Calculated properties

Crystal  Symmetry  System  Method  Remark  Result
InGaZnO<sub>4</sub> in a low-density amorphous state at 5.53 g/cm³  -  O atom (bonded to 2 In and 1 Zn; to 3 In without the defect; 2.53 Å from the defect) at interstitial H (charge +1; as a hydroxyl; nearest metals Zn at 2.5 Å, In at 2.6 Å, In at 2.6 Å, In at 2.7 Å and Ga at 2.9 Å)  DFT-r2SCAN  not checked against measurements; a learned potential made the glass; without the cell's charged background, about 0.2 eV higher per unit of positive charge; with the core hole its sign may differ  initial-state O 1s binding-energy shift (relative to its element's mean in the defect-free film) -0.48 eV; initial-state O 1s binding-energy shift (relative to the same atom without the defect) 0.02 eV
gas-phase dissociative electron attachment e⁻ + Se(OH)(OEt) → Se(OEt)⁻ + OH  -  -  CCSD(T)//ωB97X-D3(BJ)  not checked against measurements  thermochemical threshold energy at 0 K 1.03 eV
F_Si defect in the topmost plane of the Si-terminated (10-12) surface of TaSi<sub>2</sub>  -  F relaxes off the site  RPBE on rescaled rev-vdW-DF2 geometries  the same calculation in rev-vdW-DF2 missed its lab check on pure metals  substitution energy (F taken from gaseous HF minus ½ H2, Si returned to solid Si) -0.27 eV; segregation energy (from the like site 4.2 Å deep, negative if this site is favored) -3.65 eV
β-Ga2O3  C2/m  Hf on Ga's site, octahedral Ga site, charge +1, no free-carrier scattering, 1e20 defects/cm³, axes b < c < a  HSE06 (partly with r2SCAN force constants) + T-matrix and Boltzmann transport  the same calculation in r2SCAN missed its lab check on dopants that give free carriers; the defect's scattering is probably a little low  lattice thermal conductivity at 300 K (along a) 10.1 W/(m K); lattice thermal conductivity at 300 K (along b) 16.2 W/(m K); lattice thermal conductivity at 300 K (perpendicular to a and b) 13.3 W/(m K)